First-principles data

Th(TeO3)2 in P21/c
functional: Slack's formula on r2SCAN's elastic constants
κL (Slack, 300 K): 1.14 W/m·K

CaNb2O4 in Pbcm
functional: Slack's formula on r2SCAN's elastic constants
κL (Slack, 300 K): 7.07 W/m·K